Q: What does PET-OMat-S (machine-learned potential) give for FeCoPtNi (No. 47) (+1% biaxial strain in the (001) plane)?
A: The strain energy is 2.065 meV atom⁻¹ and the average in-plane normal stress (+ tensile, − compressive) is 2.601 GPa.

Q: What does SevenNet-0 (machine-learned potential) give for tin(IV) sulfide (No. 87) (-1.5% uniaxial strain along [001])?
A: The strain energy is 0.882 meV atom⁻¹ and the uniaxial stress (tension positive) is -0.639 GPa.

Task: estimate the DFT (r2SCAN) result for thortveitite-type cadmium pyrovanadate (-3.6% biaxial strain in the (001) plane).
Answer: strain energy 10.87 meV atom⁻¹ and average in-plane normal stress (+ tensile, − compressive) -3.247 GPa

Task: estimate the PET-MAD-S 1.6 (machine-learned potential) result for cubic lanthanum titanium trioxide (-1.2% biaxial strain in the (001) plane).
Answer: strain energy 4.147 meV atom⁻¹ and average in-plane normal stress (+ tensile, − compressive) -4.651 GPa

Q: What does DFT-PBE give for CdZn2S3 (Imm2) (+1% biaxial strain in the (100) plane, other dimensions held)?
A: The strain energy is 1.671 meV atom⁻¹ and the average in-plane normal stress (+ tensile, − compressive) is 1.450 GPa.

Q: What does hybrid DFT (HSE06) give for MnNiF4 (No. 65) (+2.25% biaxial strain in the (100) plane) (remark: doubtful: it includes the strain energy of another functional's geometry)?
A: The strain energy is 1.966 meV atom⁻¹.

Task: estimate the GFN1-xTB (tight binding) result for CdZnGa4O8 (No. 216) (-2.4% biaxial strain in the (110) plane).
Answer: strain energy 6.113 meV atom⁻¹ and average in-plane normal stress (+ tensile, − compressive) -3.474 GPa

Q: What does DFT-PBE give for CuInSSe (No. 160) (-1% uniaxial strain along [11-20])?
A: The strain energy is 0.539 meV atom⁻¹ and the uniaxial stress (tension positive) is -0.676 GPa.

Q: What does DFT-PBE give for Mg2AuAg (No. 225) (-3% biaxial strain in the (111) plane) (remark: doubtful)?
A: The strain energy is 17.13 meV atom⁻¹.

Task: estimate the PET-OMat-S (machine-learned potential) result for Zr6CoAl2 (P-62m) (+4.5% uniaxial strain along [11-20]).
Answer: strain energy 13.43 meV atom⁻¹ and uniaxial stress (tension positive) 4.705 GPa

Q: What does DFT-PBE give for Be3ZnO3Se (Pm) (-0.75% uniaxial strain along [100])?
A: The strain energy is 0.010 meV atom⁻¹ and the uniaxial stress (tension positive) is -0.271 GPa.

Task: estimate the PET-OMat-S (machine-learned potential) result for tetragonal SRO (No. 140) (+2.25% biaxial strain in the (001) plane, other dimensions held).
Answer: strain energy 12.67 meV atom⁻¹ and average in-plane normal stress (+ tensile, − compressive) 6.872 GPa

Q: What does PET-MAD-S 1.6 (machine-learned potential) give for Y2CdP2Br2 (No. 160) (+1.5% biaxial strain in the (0001) plane, other dimensions held)?
A: The strain energy is 4.351 meV atom⁻¹ and the average in-plane normal stress (+ tensile, − compressive) is 1.540 GPa.

Q: What does SevenNet-l3i5 (machine-learned potential) give for hafnium orthosilicate (No. 216) (+1% biaxial strain in the (001) plane)?
A: The strain energy is 1.100 meV atom⁻¹ and the average in-plane normal stress (+ tensile, − compressive) is 0.757 GPa.

Q: What does PBE0+D3(BJ) give for HfPtS4 (P2/m) (+0.8% biaxial strain in the (001) plane) (remark: doubtful: it includes the strain energy of another functional's geometry)?
A: The strain energy is 2.112 meV atom⁻¹.

Task: estimate the rigid-ion Morse (force field) result for scandium aluminate (No. 155) (+2% biaxial strain in the (0001) plane, other dimensions held).
Answer: strain energy 13.65 meV atom⁻¹ and average in-plane normal stress (+ tensile, − compressive) 10.33 GPa

Q: What does DFT-PBEsol give for Si2N2O (Cmc21) (+2% biaxial strain in the (100) plane, other dimensions held)?
A: The strain energy is 9.136 meV atom⁻¹ and the average in-plane normal stress (+ tensile, − compressive) is 6.420 GPa.

Task: estimate the rigid-ion Morse (force field) result for MnZrO3 (No. 161) (-2% biaxial strain in the (0001) plane).
Answer: strain energy 8.357 meV atom⁻¹ and average in-plane normal stress (+ tensile, − compressive) -5.480 GPa

Q: What does EAM (force field) give for NiCuAl (Cm) (+2.4% uniaxial strain along [001]) (remark: doubtful: it relaxed to a cell whose proportions differ from the given one's by over 8%)?
A: The strain energy is 0.913 meV atom⁻¹ and the uniaxial stress (tension positive) is 0.880 GPa.

Q: What does EAM (force field) give for PdAu (No. 166) (-1.5% biaxial strain in the (10-10) plane)?
A: The strain energy is 4.130 meV atom⁻¹ and the average in-plane normal stress (+ tensile, − compressive) is -2.821 GPa.

Q: What does PET-OMAD-S (machine-learned potential) give for HfZr2N3 (Cm) (+2.4% uniaxial strain along [001])?
A: The strain energy is 6.770 meV atom⁻¹ and the uniaxial stress (tension positive) is 7.515 GPa.

Task: estimate the SevenNet-0 (machine-learned potential) result for CdZn3Se2Te2 (No. 6) (+2.4% biaxial strain in the (001) plane).
Answer: strain energy 6.886 meV atom⁻¹ and average in-plane normal stress (+ tensile, − compressive) 1.622 GPa

Task: estimate the PET-OMat-S (machine-learned potential) result for Co3Ni4Cu3 (No. 156) (-1% biaxial strain in the (0001) plane).
Answer: strain energy 2.749 meV atom⁻¹ and average in-plane normal stress (+ tensile, − compressive) -4.062 GPa

Task: estimate the PET-OMAD-S (machine-learned potential) result for calcium cyanamide (No. 166) (+3% shear strain between [0001] and [1-100]).
Answer: strain energy 0.278 meV atom⁻¹ and shear stress σs 0.210 GPa

Q: What does GFN1-xTB (tight binding) give for In2PAs (No. 115) (+3% uniaxial strain along [001])?
A: The strain energy is 2.974 meV atom⁻¹ and the uniaxial stress (tension positive) is 1.212 GPa.

Task: estimate the DFT (LDA) result for niobium tetrabromide (No. 12) (+3% biaxial strain in the (100) plane).
Answer: strain energy 7.481 meV atom⁻¹ and average in-plane normal stress (+ tensile, − compressive) 1.445 GPa

Task: estimate the DFT-PBE result for a sheet of ScSbSeTe2 (+1% uniaxial strain along a shortest lattice vector).
Answer: strain energy 0.514 meV atom⁻¹ and σ2D (uniaxial, tensile positive) 0.587 N/m

Q: What does RPBE give for lonsdaleite (carbon) (No. 194) (-4.5% biaxial strain in the (10-10) plane)?
A: The strain energy is 104.4 meV atom⁻¹ and the average in-plane normal stress (+ tensile, − compressive) is -67.01 GPa.

Q: What does DFT (r2SCAN) give for BaTeF6 (No. 43) (+2% uniaxial strain along [010])?
A: The strain energy is 0.891 meV atom⁻¹ and the uniaxial stress (tension positive) is 1.259 GPa.

Task: estimate the DFT-PBE result for HZO (No. 115) (+0.75% biaxial strain in the (001) plane).
Answer: strain energy 2.195 meV atom⁻¹ and average in-plane normal stress (+ tensile, − compressive) 4.112 GPa

Q: What does GFN1-xTB (tight binding) give for Al3P2As (No. 44) (+2% uniaxial strain along [001], other dimensions held)?
A: The strain energy is 2.657 meV atom⁻¹ and the uniaxial stress (tension positive) is 1.959 GPa.

Q: What does PW91 give for ScInN2 (No. 123) (-3% uniaxial strain along [110], other dimensions held)?
A: The strain energy is 12.42 meV atom⁻¹ and the uniaxial stress (tension positive) is -11.05 GPa.